DFT results

Task: estimate the r2SCAN meta-GGA result for Ir3Cr on amorphous HfO2 (remark: a learned potential made the glass).
Answer: Φm,vac (separated metal slab) 4.82 eV and unrelaxed Wad 2.36 J/m2